Task: estimate the HSE06 on r2SCAN geometries result for an In atom (bonded to 6 O; 3.52 Å from the defect) at an O vacancy holding two H (charge 0; as two H on metals; the missing O was bonded to 2 In, 1 Ga and 1 Zn; nearest metals In at 2.1 Å, Zn at 2.2 Å, Ga at 2.3 Å, In at 2.6 Å and Zn at 3.0 Å) in amorphous InGaZnO4 (remark: such values missed their lab check, which had only other elements; a learned potential made the glass).
Answer: ¹¹⁵In C_Q -247 MHz

Q: What does HSE06 on r2SCAN geometries give for an In atom (bonded to 5 O; 3.76 Å from the defect) at an O vacancy holding two H (charge +2; as one H on metal and a hydroxyl; the missing O was bonded to 4 In; nearest metals In at 2.1 Å, In at 2.5 Å, In at 2.8 Å, In at 2.9 Å and In at 3.5 Å) in In2O3 in the amorphous phase (remark: such values missed their lab check, which had only other elements; a learned potential made the glass)?
A: The ¹¹⁵In C_Q is 202 MHz.

Task: estimate the HSE06 on r2SCAN geometries result for an In atom (bonded to 6 O; 3.63 Å from the defect) at an O vacancy (charge 0; the missing O was bonded to 3 In; nearest metals In at 1.8 Å, In at 1.8 Å, In at 3.0 Å, In at 3.2 Å and In at 3.5 Å) in amorphous oxide with a metal composition of In:Ga:Zn = 10:1:1 (remark: such values missed their lab check, which had only other elements; a learned potential made the glass).
Answer: ¹¹⁵In C_Q 124 MHz

Q: What does HSE06 on r2SCAN geometries give for an In atom (bonded to 6 O; 3.58 Å from the defect) at an O vacancy (charge 0; the missing O was bonded to 2 In, 1 Ga and 1 Zn; nearest metals Ga at 1.8 Å, In at 2.1 Å, In at 2.1 Å, Zn at 2.5 Å and Ga at 3.5 Å) in amorphous oxide with a metal composition of In:Ga:Zn = 5:1:3 (remark: such values missed their lab check, which had only other elements; a learned potential made the glass; the sign means little, as η is near 1)?
A: The ¹¹⁵In C_Q is -77 MHz.

Task: estimate the r²SCAN result for an In atom (bonded to 6 O; 2.46 Å from the defect) at an O vacancy (charge +2; the missing O was bonded to 3 In; nearest metals In at 2.2 Å, In at 2.5 Å, Ga at 2.7 Å, Zn at 2.7 Å and Zn at 2.8 Å) in amorphous In-Ga-Zn oxide (In:Ga:Zn = 2:1:1) (remark: such values missed their lab check, which had only other elements; a learned potential made the glass; includes a lasting rearrangement of the glass).
Answer: ¹¹⁵In C_Q 213 MHz and electric field gradient asymmetry parameter 0.76

Task: estimate the r²SCAN result for an In atom (neighbours O at 2.09, 2.13, 2.18, 2.18 and 2.18 Å; H at 1.87 Å; nearest metal In at 3.13 Å; 1.87 Å from the defect) at an O vacancy holding one H (charge -1; as H on metal; the missing O was bonded to 3 In; nearest metals In at 1.9 Å, In at 2.0 Å, In at 2.4 Å, In at 2.7 Å and Zn at 4.0 Å) in a-In-Zn-O (cation ratio In:Zn = 5:1) (remark: such values missed their lab check, which had only other elements; a learned potential made the glass; the structure isn't a minimum in HSE06; it may ionize in a larger cell; metals trap two of the electrons, and in HSE06 such forms are almost never as stable as charge +1).
Answer: ¹¹⁵In C_Q 152 MHz and electric field gradient asymmetry parameter 0.78

Task: estimate the LAK on r2SCAN geometries result for an In atom (bonded to 6 O; 3.69 Å from the defect) at an O vacancy holding two H (charge 0; as two H on metals; the missing O was bonded to 2 In, 1 Ga and 1 Zn; nearest metals In at 2.1 Å, In at 2.1 Å, Ga at 2.3 Å, Zn at 2.8 Å and Ga at 3.3 Å) in amorphous In-Ga-Zn oxide (In:Ga:Zn = 3:1:2) (remark: such values missed their lab check, which had only other elements; a learned potential made the glass; includes a lasting rearrangement of the glass; the sign means little, as η is near 1).
Answer: ¹¹⁵In C_Q 370 MHz

Q: What does HSE06 on r2SCAN geometries give for an In atom (bonded to 6 O; 3.34 Å from the defect) at interstitial H (charge +1; as a hydroxyl; nearest metals Zn at 2.5 Å, Zn at 2.6 Å, Ga at 2.7 Å, In at 2.7 Å and In at 2.9 Å) in amorphous oxide with a metal composition of In:Ga:Zn = 2:2:1 (remark: such values missed their lab check, which had only other elements; a learned potential made the glass)?
A: The ¹¹⁵In C_Q is 120 MHz.